DFT results

crystal  symmetry  theory  result  experimental value
FeSbO4  Cmmm  DFT-r2SCAN  density 6.03 g/cm³; energy above competing phases 7 meV/atom; cohesive energy 4.70 eV/atom  FeSbO4 (rutile, P42/mnm): density 6 g/cm³ (powder)
VF₄ (vanadium fluoride)  #14  r²SCAN+rVV10  density 3.50 g/cm³; energy above competing phases -38 meV/atom; cohesive energy 4.83 eV/atom  density 3.15 g/cm³ (293 K, pyknometry), cohesive energy 4.63 eV per atom (heats of formation)
rhombohedral Sb2Te3  R-3m  r²SCAN+D4  density 6.28 g/cm³  density 6.5 g/cm³ (300 K)
YPd₃B₂ (yttrium palladium boride)  #191  DFT-r2SCAN  density 8.59 g/cm³; energy above competing phases 276 meV/atom; cohesive energy 5.20 eV/atom; states at Fermi level 0.64 per eV per atom  -
LiMn₂InO₄ (lithium manganese indium oxide)  #65  r²SCAN+U  density 5.58 g/cm³; energy above competing phases 16 meV/atom  -
Lu2NpSc2Pt5  Cmcm  DFT-r2SCAN  density 13.52 g/cm³; energy above competing phases 22 meV/atom; cohesive energy 6.22 eV/atom; states at Fermi level 0.62 per eV per atom  -
NaLi₂Sb (sodium lithium antimonide)  #225  r²SCAN+rVV10  density 3.38 g/cm³; energy above competing phases -15 meV/atom; cohesive energy 2.49 eV/atom  -
ZrAs₂ (zirconium arsenide)  #62  DFT-PBE  density 6.90 g/cm³; energy above competing phases -79 meV/atom; cohesive energy 4.90 eV/atom; states at Fermi level 0.12 per eV per atom  -